Simulation summary

Au substituting for Cu in ScCoCuSn in F-43m (1 in 8) was studied in DFT-r2SCAN, where its ΔE_sub equals 0.00 eV.
Within DFT-PBEsol, the point defect Ge_{Ni} (site 2 of 2) in ScSbNi2O6 in R3 (1 out of 8) is found to have a ΔE_sub of 0.48 eV.
The point defect Mg_{Ag} (next to 6 Ag and 6 Co) in Co5Ag3 in P1 (1 out of 12) was studied in DFT-PBEsol, where its ΔE_sub equals -0.90 eV.
Within DFT (LDA), the point defect Se_{P} (4-fold site) in Na3Ca3AlP4 in P6_3mc (1 out of 16) (remark: doubtful: it includes the strain energy of another functional's geometry) is found to have a ΔE_sub of -0.46 eV.
The point defect Cd_{In} in LaPd9In2 in P4/mmm (1 out of 4) was studied in DFT-HSE06, where its ΔE_sub equals 0.99 eV.
W substituting for V in Y2VIr3 in R-3m (1 in 4) was studied in DFT (LDA) (remark: doubtful: it includes the strain energy of another functional's geometry), where its ΔE_sub equals 0.58 eV.
P substituting for S (site 7 of 10) in Ta3NbMoS10 in Cm (1 in 30) was studied in PET-OMAD-S (machine-learned potential) (remark: doubtful: it includes the strain energy of another functional's geometry), where its ΔE_sub equals 2.03 eV.
Within DFT-HSE06, the point defect Rh_{Co} in Co2CuSi2 in P4/mbm (1 out of 12) is found to have a ΔE_sub of -1.13 eV.
The point defect Na_{Sr} in SrLaPd2As2 in P-3m1 (1 out of 4) was studied in BLYP (remark: doubtful: it includes the strain energy of another functional's geometry), where its ΔE_sub equals 1.94 eV.
The point defect Ga_{Zn} in Pt9CuZn2 in P4/mmm (1 out of 8) was studied in DFT-HSE06, where its ΔE_sub equals -0.43 eV.
Within PET-MAD-S 1.6 (machine-learned potential), the point defect Cu_{Zn} in stannite Ag2ZnSnTe4 (1 out of 4) is found to have a ΔE_sub of 0.95 eV.
The point defect Br_{S} (next to 1 Ag, 1 In and 2 Sb) in AgInSbS4 in Imma (1 out of 16) was studied in DFT-r2SCAN, where its ΔE_sub equals -0.68 eV.
Within MACE-MPA-0 (machine-learned potential), the point defect Si_{Al} in Zr5AlSn3 in P6_3/mcm (1 out of 4) is found to have a ΔE_sub of -1.11 eV.
Within DFT-PBEsol, Ru substituting for Ir in CaIrPtSi2 in Cmme (1 in 6) is found to have a ΔE_sub of 0.52 eV.
Ge substituting for Sn (6-fold site) in SrSn2Te3 in Pmc21 (1 in 8) was studied in DFT-HSE06 (remark: doubtful: it includes the strain energy of another functional's geometry), where its ΔE_sub equals 0.47 eV.
Within DFT-HSE06, the point defect Hf_{La} (16-fold site) in La3Ir7Pt2 in C2/m (1 out of 9) (remark: doubtful: it includes the strain energy of another functional's geometry) is found to have a ΔE_sub of 0.04 eV.
The point defect Y_{Sn} in rock-salt SnSe (1 out of 16) was studied in vdW-DF2 (remark: doubtful), where its ΔE_sub equals -2.96 eV.
Within optB86b-vdW, the point defect P_{As} in In2Ga5As2Sb5 in Imm2 (1 out of 4) (remark: doubtful: it includes the strain energy of another functional's geometry) is found to have a ΔE_sub of 0.02 eV.
Within DFT-HSE06, the point defect Ga_{Al} in full-Heusler Co2FeAl (1 out of 8) (remark: doubtful: it includes the strain energy of another functional's geometry) is found to have a ΔE_sub of 0.61 eV.
Within optB88-vdW, the point defect B_{S} (site 3 of 3) in Pt2S3 in C2/m (1 out of 18) (remark: doubtful: it includes the strain energy of another functional's geometry) is found to have a ΔE_sub of 1.30 eV.
Tl substituting for Cd (site 5 of 5) in Cd5ZnSe5Te in Pmm2 (1 in 10) was studied in DFT (LDA) (remark: doubtful: it includes the strain energy of another functional's geometry), where its ΔE_sub equals 1.13 eV.
The point defect Sb_{As} (8-fold site) in WAs2 in C2/m (1 out of 24) was studied in vdW-DF-cx (remark: doubtful: it includes the strain energy of another functional's geometry), where its ΔE_sub equals 0.67 eV.
The point defect Cu_{Ni} (next to 1 Pd and 6 Te) in CoPdNi2Te6 in R3 (1 out of 6) was studied in vdW-DF2 (remark: doubtful: it includes the strain energy of another functional's geometry), where its ΔE_sub equals 0.05 eV.
The point defect Cd_{In} (site 2 of 2) in ordered In0.875Al0.125As in I-4m2 (1 out of 14) was studied in PET-OMAD-S+D3(BJ) (machine-learned potential), where its ΔE_sub equals 0.71 eV.
The point defect Rb_{Na} in Na2CdBr4 in Cmmm (1 out of 8) was studied in DFT-r2SCAN, where its ΔE_sub equals -0.01 eV.
Within r2SCAN-L, the point defect La_{Y} (site 1 of 3) in Y3Sc2In2N7 in R3m (1 out of 9) (remark: doubtful: it includes the strain energy of another functional's geometry) is found to have a ΔE_sub of 1.39 eV.
Within r2SCAN+rVV10+SOC, the point defect Cd_{Al} in ordered In0.75Al0.25P0.25As0.75 in Pm (1 out of 4) (remark: doubtful: it includes the strain energy of another functional's geometry) is found to have a ΔE_sub of 1.40 eV.
Within DFT-PBEsol, the point defect Pb_{Ag} in chalcopyrite AgAlS2 in I-42d (1 out of 8) is found to have a ΔE_sub of 1.81 eV.
Within DFT-HSE06, the point defect As_{Cu} in rhombohedral LaCuO3 (1 out of 8) (remark: doubtful: the cells may differ in a second way, such as a distortion that only some of them made, so their differences needn't come from the stated change) is found to have a ΔE_sub of -6.55 eV.
Within PET-OMat-S (machine-learned potential), Au substituting for Ag in RhAgF6 in R-3 (1 in 4) is found to have a ΔE_sub of 1.32 eV.
The point defect Ni_{Ti} in TiSi2 in P3_212 (1 out of 9) was studied in r2SCAN+rVV10, where its ΔE_sub equals 2.01 eV.
The point defect Co_{Ru} (14-fold site) in NbRu2RhAl2 in P4mm (1 out of 8) was studied in PET-OMat-S (machine-learned potential), where its ΔE_sub equals 0.52 eV.